{"compound": "La2ScPt4Ga3", "space_group": "P-4m2", "method": "HSE06", "mean density of states in a window of roughly ±0.4 eV centred on EF [states/eV per atom]": 0.526}
{"compound": "Ba2Ag3GaAl4", "space_group": "P-4m2", "system": "Cu_Ag (5-fold site), Cu doping level: 6.67%", "method": "r2SCAN", "mean density of states in a window of roughly ±0.4 eV centred on EF [states/eV per atom]": 0.525}
{"compound": "HfTiGe", "space_group": "P4/nmm", "system": "Zr substituting for Hf, 1 in 8", "method": "BLYP", "mean density of states in a window of roughly ±0.4 eV centred on EF [states/eV per atom]": 0.791}
{"compound": "Ca2MnRh3", "space_group": "R-3m", "system": "neutral Mn_Rh, 36 atoms/cell", "method": "r2SCAN", "mean density of states in a window of roughly ±0.4 eV centred on EF [states/eV per atom]": 0.578, "spin polarization near the Fermi level [%]": -2.54, "M_tot per cell [Bohr magnetons]": 4.03, "largest single-site spin moment (m_max) [Bohr magnetons]": 3.747}